First-principles data

Within DD-r2SCAN, a Li substitutional on Hf in baddeleyite-type hafnium oxide (spin magnetic moments of 1 and 0 μB in charge states -2 and -3, respectively) (remark: one charge is never the lowest (negative U)) is found to have a (2-/3-) level relative to the valence band maximum of 1.92 eV and a (2-/3-) level's depth below the conduction band minimum of 4.66 eV.